* wurtzite gallium mononitride, As dopant on a Ga site, charge state +2: DFT-HSE06 nearest-neighbor As–N distance (4 N atoms) 1.83 angstrom, spring constant along the As–N axis for each of the 4 nearest N atoms 13.4 eV/Å²
* BN (F-43m), As on B's site, neutral: DFT-HSE06 (remark: from a small supercell, whose images affect the defect strongly) nearest-neighbor As–N distance (3 N atoms) 1.79 angstrom, spring constant along the As–N axis for each of the 3 nearest N atoms 20.7 eV/Å², As–N distance (4th nearest N atom) 1.94 angstrom, spring constant along the line from arsenic to the 4th closest nitrogen atom 5.9 eV/Å²